First-principles data

Task: estimate the DFT (r2SCAN) result for monoclinic BeYbF4 in P21/c.
Answer: elastic modulus c46 -7.1 GPa

Q: What does DFT (r2SCAN) give for rhombohedral Cu2Mg2CaGe2 in R-3m?
A: The mean Bader atomic volume of calcium is 14.5 Å^3, the mean Bader atomic volume of magnesium is 6.5 Å^3, the mean Bader atomic volume of copper is 20.0 Å^3 and the mean Bader atomic volume of germanium is 31.0 Å^3.

Q: What does r²SCAN+rVV10 give for orthorhombic Te2SO7 in Pmn21?
A: The electron effective mass parallel to the layers is 1.6 m0, the electron density-of-states effective mass is 3.0 m0, the effective density of states in the conduction band at 300 K is 1.3e+20 per cm³, the E_CB2 − E_CB1 is 0.00 eV, the hole eff. mass is 2.3 m0 and the in-plane hole effective mass is 1.7 m0.

Task: estimate the r²SCAN+U shifted to the HSE06 gap result for Zn2CrF6 in P21/c.
Answer: theoretical onset energy in excess of the band gap E_g 0.39 eV, lowest photon energy with direct absorption coefficient α_dir ≥ 10 μm⁻¹ 7.92 eV, direct contribution to the absorption coefficient at 589 nm 0.00 per μm and limiting efficiency of a 0.5-micrometre-thick solar cell based on the direct absorption spectrum 5.0 %